compound & symmetry & system & theory & remark & result \\
\hline
silicon & - & pair made of substitutional Ga and substitutional Au (Ga(Si)–Au(Si)), charge -1, spin 1/2, about Cs symmetry, nucleus: Si with 4 Si at 2.32 to 2.36 Å, 4.69 Å from the atom with the most spin, mean of 2 alike & DD-PBE0 on HSE06 geometries & - & net unpaired spin inside the atomic Voronoi polyhedron 0.016 electrons \\
ditantalum nitride & No. 162 & He interstitial migration, along [001], the slowest diffusion direction & PBEsol + harmonic transition-state theory on rescaled r2SCAN geometries and vibrations & not checked against measurements; most of the impurity would be trapped at vacancies, so a measured diffusivity would be lower; reaching this path from the most stable site may cost more & log10 diffusivity (m²/s, T = 100 °C) -15.5; log10 diffusivity (m²/s, T = 400 °C) -11.5; log10 diffusivity (m²/s, T = 800 °C) -9.7; diffusion Ea (local Arrhenius slope, 400 °C) 0.66 eV; common logarithm of the diffusion frequency factor D₀ in m²/s at 400 °C -6.6 \\
clean (2×1)-reconstructed Si0.5Ge0.5(001) under −2.0% epitaxial strain, matched to Si & - & reaction S (adatom) + Si (top layer) → S (top layer) + Si (adatom) (an adatom's exchange into the top layer), 2.36 nm² surface cell & transition-state theory on HSE06-D3(BJ)//r2SCAN+rVV10 & not checked against measurements; its electronic state is in doubt; one random arrangement of the alloy; this method's largest rise lies between other states & log10 of the rate constant in s⁻¹ at 400 °C 0.6; log10 of the rate constant in s⁻¹ at 600 °C 3.5; log10 of the rate constant in s⁻¹ at 800 °C 5.3; log10 of the rate constant in s⁻¹ at 1000 °C 6.5 \\
hafnium & No. 194 & Ir at an interstitial site (Ir(i)) & r2SCAN & - & local magnetic moment on Ir 0 μB; defect relaxation volume 24.1 Å³; closest Ir-Hf contact 2.49 Å \\
iridium monosilicide & No. 62 & Co diffusion by exchange with a vacancy, Ir sublattice, paired with V_Ir, lattice parameters b < a < c & r2SCAN & not checked against measurements; activation energies built on it missed their lab check & activation energy for migration in the [010] direction 2.91 eV; upper bound on the migration barrier within the (100) plane 3.10 eV; upper bound on the 3D migration barrier 3.19 eV; highest saddle-point energy for solute jumps, relative to the most stable solute–vacancy pair 2.62 eV \\
t-Hf0.5Zr0.5O2 (100) slab in vacuum (P42/nmc, 8 cation layers) & - & Miller indices referred to a 3.6 × 3.6 × 5.2 Å cell, alternating Hf and Zr planes, clean surface & HSE06 on r2SCAN+rVV10 geometries & this method missed its lab check; it may have no barrier to the lower form; only metastable; the k-mesh can miss a band edge & IP (bulk VBM, average of both sides) 7.90 eV \\
gaseous AlCl2(NiPr2) & - & name: dichloro(diisopropylamido)aluminium & binary-encounter-Bethe (BEB) theory on G0W0 levels//ωB97X-D3(BJ) & this method missed its lab check & maximum total electron ionization cross section σ_max 29.1 Å² \\
initially bare Al(111), then modified (added Cl: 10.9 per nm²) & - & recoil ejection of Cl from the surface, kick along the outward normal to the Cl atom, which has 1 Cl-Al bond to the surface and is outermost, 0.83 nm² cell at 0 K & PBEsol on r2SCAN geometries & the same calculation in r2SCAN missed its lab check on differences between elements' cohesive energies & energy required to fully detach neutral Cl without re-optimisation of any atomic positions 5.09 eV \\
Ga-site-doped InGaZnO4 (R3m, Ta/(Ta + Ga) = 4 at.%, N_Ta = 4.9×10²⁰ cm⁻³) & - & periodically doped crystal, Ga and Zn segregated by layer, neutral dopants, cell held at the pristine r2SCAN size and shape, no spin-orbit interaction & r2SCAN & not checked against measurements & number of delocalised electrons contributed per dopant 2 \\
(Al, P) co-doped monoclinic Hf0.5Zr0.5O2 (P21/c) with 6.25% Al and 6.25% P on the cation sites & - & zero stress, one Hf14Zr14Al2P2O64 special quasirandom structure (SQS) & r2SCAN & not checked against measurements; a more distorted form of the stress-free monoclinic phase is lower & E − E_Pca2_1 -60.2 meV per formula unit \\
cubic boron phosphide & - & substitutional H impurity at the P site (H(P)), q = -1, S = 1/2, H displaced from the lattice site & PBEsol & from a small supercell, whose images affect the defect strongly & H self-force constant along the softest principal axis 2.3 eV/Å²; on-site force constant of H along the intermediate principal axis 2.6 eV/Å²; maximum principal value of the onsite force-constant tensor Φii of the hydrogen atom 23.2 eV/Å² \\
Langmuir–Hinshelwood step (CH3)3CNH2* + O* → (CH3)3CNH* + OH* on the (110) surface of Mo precovered with 10.7 O per nm² & - & surface cell area 1.12 nm² & harmonic transition-state theory on RPBE//rev-vdW-DF2 & the layer has a lower arrangement that the search missed; the layer rearranges into a higher form than its reference, and a lower one may exist; may be too fast, as any rise to the separated fragments isn't counted & 200 °C forward rate constant per site at unit coverages, log10(k/s⁻¹) -0.8; 300 °C forward rate constant per site at unit coverages, log10(k/s⁻¹) 1.5; 400 °C forward rate constant per site at unit coverages, log10(k/s⁻¹) 3.2 \\
reaction Hf(cyclo[CCHCHCHCH])CpCl* → HfCpCl* + cyclo[CCHCHCHCH]* on Hf/N-terminated HfN(100) & - & - & r2SCAN+rVV10//rev-vdW-DF2 & the same calculation in rev-vdW-DF2 missed its lab check & barrier height from the adsorbed reactant to the transition state 1.16 eV \\
single Nb adatom at a close-packed step on the Rh(100) surface & - & - & r2SCAN+rVV10 & this method missed its lab check on barriers; the program warned about an electronic state; the slab's magnetism may be an artefact & terrace hopping barrier, upper terrace 1.122 eV; diffusion barrier for hopping along the lower step edge 0.846 eV; descent saddle-point energy for the hop mechanism, relative to the upper-edge adsorption site 1.816 eV; saddle-point energy for hopping down the step relative to the terrace-diffusion saddle point 1.050 eV; interlayer diffusion barrier by the exchange (push-out) mechanism, from the upper step edge 0.682 eV; ESB for descent by exchange (descent transition state relative to terrace transition state) -0.083 eV \\
Ni & Fm-3m & interstitial C, in the lowest form on its migration path & RPBE & this method missed its lab check & defect relaxation volume 7.4 Å³ \\
cubic SrTiO3 (Pm-3m) doped with Ta on 12.5% of the Ti sites (2.1×10²¹ cm⁻³) & - & periodic charge-neutral doping, pristine r2SCAN lattice constants, SOC not included & LAK on r2SCAN geometries & the same calculation in HSE06 missed its lab check; forms that distort the whole host were lower & Fermi level relative to the valence band maximum 2.982 eV; optical effective mass of the conduction electrons 0.786 m_e; unscreened plasma frequency 1.92 eV \\